Calculations on Zn₃Al in Pm-3m with r2SCAN yield an intrinsic resistivity at 300 K of 4.4 uOhm cm.

With PBEsol, we obtain for ZrZn2Si in P4/mmm an intrinsic resistivity at 300 K of 9.5 uOhm cm.

Calculations on CaMg₂Au₂ in I4/mmm with PBEsol yield an intrinsic resistivity at 300 K of 8.6 uOhm cm.

With PBEsol, we obtain for TiAlB₄ in P6/mmm (1:1 superlattice) an intrinsic resistivity at 300 K of 10.8 uOhm cm.

Calculations on TaRu₃ in I4/mmm (at the lattice parameters of WRu₃) with PBEsol yield an intrinsic resistivity at 300 K of 14.0 uOhm cm.

With r2SCAN, we obtain for PtAu in P4/mmm (1:1 superlattice) an intrinsic resistivity at 300 K of 5.3 uOhm cm. Experimentally, Au0.5Pt0.5 (alloy) has a resistivity of 43.5 μΩ cm (quenched single-phase solid solution, approximate maximum near 50% Au).

Calculations on Ti₆InSi in P-6m2 with PBEsol yield an intrinsic resistivity at 300 K of 123.9 uOhm cm.

Calculations on Mo₂N in Pmmn with PBEsol yield an intrinsic resistivity at 300 K of 22.9 uOhm cm.